Simulation summary

- low-density a-InGaZnO4 (ρ = 5.24 g/cm³), Ga atom (bonded to 4 O; 3.56 Å from the defect) at an O vacancy holding one H (charge +1; as H on metal; the missing O was bonded to 2 Ga and 1 Zn; nearest metals Ga at 1.8 Å, Ga at 1.9 Å, Zn at 2.6 Å, Zn at 3.0 Å and Zn at 3.2 Å): r²SCAN (remark: not checked against measurements; a learned potential made the glass; without the cell's charged background, about 0.2 eV higher per unit of positive charge; with the core hole its sign may differ) initial-state gallium 1s core-electron binding energy minus its mean value in the film without defects 0.41 eV, initial-state Ga 1s core-level binding energy shift relative to the same atom in the defect-free structure 0.02 eV